{"formula": "low-density non-crystalline InGaZnO4 (mass density 5.24 g/cm³)", "case": "In atom (neighbours O at 2.10, 2.21, 2.27, 2.27, 2.27 and 2.43 Å; H at 2.31 Å; nearest metal Zn at 3.01 Å; 2.31 Å from the defect) at an O vacancy with one H 4.1 Å away (charge 0; as H on metal; the missing O was bonded to 2 In and 1 Zn; the metals nearest to the vacant site are In at 1.8 Å, In at 1.9 Å, Zn at 2.2 Å, Zn at 2.5 Å and In at 3.5 Å)", "xc": "DFT (r2SCAN)", "remark": "not checked against measurements; a learned potential made the glass; this method's Ga and In couplings were 30 to 70% too small in two measured radicals; the isotropic part lacks core polarization; this form is never the stable one in HSE06", "isotropic ¹¹⁵In HFCC [MHz]": 173, "smallest-magnitude eigenvalue of the In-115 hyperfine matrix [MHz]": 170, "middle eigenvalue of the In-115 hyperfine matrix (ordered by magnitude) [MHz]": 170, "principal hyperfine parameter Aii of ¹¹⁵In (largest in magnitude) [MHz]": 179}